[CHGNet 0.3.0 (machine-learned potential)] LaCuSnS3 [P21/m], +2% biaxial strain in the (001) plane, other dimensions held: elastic strain energy = 3.608 meV atom⁻¹, mean biaxial stress (tension positive) = 1.126 GPa